Calculated properties

We ran RPBE//r²SCAN+rVV10 on the reaction O-H* + SiMe3(NMe2) → O-SiMe3* + HNMe2 (first ligand exchange) on hydroxylated alpha-Al<sub>2</sub>O<sub>3</sub>(1-102) with 4.1 singly coordinated (terminal) OH and 4.1 bridging OH per nm² (cell cross-section 1.22 nm² parallel to the surface) (remark: r2SCAN+rVV10 missed its lab check on barriers; other bonds change too; the saddle may be that of another motion) and found that its activation barrier (largest rise from a minimum to a saddle) is 0.78 eV, its transition-state energy (relative to the separated reactants) is 0.92 eV and its reverse barrier (largest rise from a minimum to a saddle) is 0.97 eV.
When a bilayer of boron phosphide on MoSSe (Se-Mo-S from the bottom) with its upper layer shifted 5/6 of the cell's long diagonal from AbA Ab stacking (sites lettered from the bottom, anions in capitals, strained to a common lattice, AbA Bc is at 1/3) is calculated with r²SCAN+rVV10 (remark: not checked against measurements), the energy relative to AbA Bc stacking is 37.28 meV per unit cell, the interlayer spacing between the facing atomic planes is 3.621 Å and the electrostatic potential step (vacuum above minus below) is -592.8 mV.
When a pair made of the C vacancy and a vanadium-for-Si substitution in 4H-CSi (4H polytype, charge +1, spin 1, on the hexagonal site of C and the hexagonal site of Si, about C3v symmetry, nucleus: Si with 4 C at 1.88 to 1.91 Å, 5.23 Å from the atom with the most spin, mean of 6 alike) is calculated with DD-PBE0 on HSE06 geometries (remark: rough, as it's sensitive to the k-mesh; the isotropic part lacks core polarization), the isotropic ²⁹Si hyperfine coupling a is -1.10 MHz and the axial ²⁹Si hyperfine coupling b (A∥ = a + 2b) is -0.56 MHz.
When cleavage of the Ti–O bond of TiF<sub>3</sub>–OSi(OH)<sub>3</sub>, a molecular model of titanium silicate, by H<sub>2</sub>O<sub>2</sub> in aqueous solution with retention of the O–O linkage (3 additional explicit water molecules, 1 M etchant, pathway in which the metal first binds the incoming group) is calculated with B3LYP-D4/C-PCM (remark: this method missed its lab check; the metal has fewer neighbors than in many solids, so may react far more easily than its film; the metal may hold too few waters; ωB97M-V's barriers on metals are below measured ones; forms with a further bridge, which can be much lower, were left out), the Gibbs energy rise at 25 °C (between the two points that set ωB97M-V's barrier) is 12.8 kJ/mol.
When an interstitial O<sub>2</sub> molecule in a-GaZnO with Ga:Zn = 1:5 (mean across sites adjacent to voids) is calculated with DD-PBE0 (remark: a learned potential made the glass; not checked against measurements; it may sooner change its charge at most sites; a lower hop is often missed; one hop doesn't show how mobile it is), the lowest single-hop barrier (charge 0, O2 moves to another place) is 1.75 eV.
When interstitial O near the interface of amorphous Al2O3 on bixbyite In2O3(001) (2.7 Å into the amorphous Al2O3 from interface 2, bonded to 1 Al + 1 In + 1 O at charge +2, bonded to 2 Al + 2 In at charge -2) is calculated with TASK (remark: one site in one model; the defect moves or rebonds away from this site; not converged with the cell's size; its depth differs with its charge; the same calculation in HSE06 missed its lab check), the effective correlation energy U (charge 0) is 1.16 eV.
When atomic nitrogen adsorbed on iridium (100) is calculated with r²SCAN+rVV10//rev-vdW-DF2 (remark: the same calculation in rev-vdW-DF2 missed its lab check), the formation energy (against NH3(g) and H2(g)) is 0.72 eV.
When Ru substituting for Al at the coincidence interface of NiAl(110) with bcc Ta(110) (one solute atom per 0.70 nm², matched at 2:3 surface cells, rotated by 0°, Ta strained by 0.1% and 0.1%) is calculated with DFT-r2SCAN (remark: not checked against measurements; an idealized interface, with no sites tried inside the Ta), the segregation energy from a substitutional site in bulk NiAl (negative if bound) (most stable site) is -1.13 eV.
When S-substituted anatase TiO<sub>2</sub> (1 S on O sites per 16 formula units) (stress-free, space group P1, the ideal anatase cell's axes a ≤ b) is calculated with r²SCAN+rVV10 (remark: this method missed its lab check; functionals give different space groups; the cell is polar, so this may be a frozen ferroelectric's response), the soft-mode frequency along a is 266 cm-1, the soft-mode frequency along b is 79 cm-1, the soft-mode frequency along c is 332 cm-1, the soft-mode share of the ionic permittivity along a is 0.34, the soft-mode share of the ionic permittivity along b is 0.15 and the soft-mode share of the ionic permittivity along c is 0.23.
We ran r²SCAN molecular dynamics on the recoil ejection of NH2 from the surface of AlN(0001) with 0.75 ML NH<sub>2</sub> and 0.25 ML NH<sub>3</sub> on top Al sites (single trajectory, recoil energy 5.31 eV, whole NH<sub>2</sub> group kicked along the outward surface normal, 1 N–Al bond to the surface, group's N atom 0.57 Å below the topmost atom, 1.00 nm² cell, 0 K) and found that its rise of the NH2 (at 75.41 fs) is 3.51 Å and its rise of the NH2 (at 93.41 fs) is 4.03 Å.
When an F atom (bonded to Xe) of intact adsorbed XeF2 on monoclinic HfO<sub>2</sub> (-111) surface after fluorination (18.3 × 10¹⁴ F atoms/cm²) (surface coverage 0.76 nm⁻²) is calculated with r²SCAN ΔSCF on r²SCAN+rVV10 geometries (remark: not checked against measurements; the surface is metastable, as it has a lower form; a bond of the surface opens), the initial-state part of the F 1s shift (relative to F bonded to Xe in gaseous XeF2) is 2.37 eV.
We ran harmonic transition-state theory on RPBE//rev-vdW-DF2 on the reaction H2* + Cl* → HCl* + H* on Al-terminated Al3Ti(110) precovered with 11.4 Cl per nm² (1.4 nm² cell) (remark: the surface itself rearranges; the layer rearranges into a lower form than its reference; an adsorbed state may be short-lived; the layer has a lower arrangement that the search missed; the barrier may be far too high, as the path may not begin at the reactant's lowest pose; the layer rearranges into a higher form than its reference, and a lower one may exist; may include a further rebuilding of the surface; a lower path, on which other bonds change too, may exist; a lower path may have been missed) and found that its log10 of the backward rate constant in s⁻¹ (300 °C, per site at unit coverages) is -13.7.
When the recoil ejection of GeF from the surface of p(2×2)-reconstructed Ge(100) slab (initially adsorbate-free, tilted dimers) with F added at a surface density of 3.1 nm⁻² (center-of-mass impulse on GeF along the outward normal, with its Ge atom 1.67 Å below the highest atom and 3 Ge-Ge bonds to the substrate, cell area 1.28 nm², T = 0 K) is calculated with RPBE on r²SCAN geometries (remark: the same calculation in r2SCAN missed its lab check on differences between elements' cohesive energies), the frozen-atom removal energy (to take neutral GeF far away with every atom frozen) is 3.50 eV.
When a C atom (bonded to 3 H and N; one of 8 alike) of intact adsorbed Ti(NMe2)4 on bare amorphous InGaZnO<sub>4</sub> substrate (surface coverage 0.86 nm⁻²) is calculated with r²SCAN ΔSCF on r²SCAN+rVV10 geometries (remark: not checked against measurements; one small patch, and a learned potential made the glass; at best metastable, as a reacted form is lower), the core-level C 1s binding-energy shift (relative to C bonded to 3 H and N in gaseous Ti(NMe2)4, a mean over 8 such atoms) is 0.34 eV, the initial-state part of the C 1s shift (relative to C bonded to 3 H and N in gaseous Ti(NMe2)4, a mean over 8 such atoms) is 1.42 eV and the final-state (screening) part of the C 1s shift (relative to C bonded to 3 H and N in gaseous Ti(NMe2)4, a mean over 8 such atoms) is -1.08 eV.
When a Ga dangling bond (back-bonds to two As and one O) near Al<sub>2</sub>O<sub>3</sub> on In<sub>0.5</sub>Ga<sub>0.5</sub>As(001) with a cation-terminated surface (0.5 Å into the In0.5Ga0.5As from interface 1, the upper cation-terminated (001) face of In0.5Ga0.5As against Al2O3, total charge 0, reaction: among the atoms of Ga• + HCl, a step that breaks As-In, In-O, O-Al and Cl-H and forms In-O, In-Cl, Ga-H and Al-O) is calculated with r²SCAN+rVV10 (remark: one path at one site in one model; an end point may not be fully relaxed; the reactants have a lower arrangement; not checked against measurements), the reaction energy (final less initial state) is -0.37 eV.
We ran DD-r²SCAN on Co on Sn's site in rutile SnO2 (space group P42/mnm) (net spin 1 μB at charge 0 and 2 μB at charge -1, in a metastable form at charge -1) (remark: a lower electronic state was found) and found that its mass-weighted displacement ΔQ between the charge states (0/-1) is 1.53 amu^½ Å and its largest displacement of an atom between the charge states (0/-1) is 0.13 Å.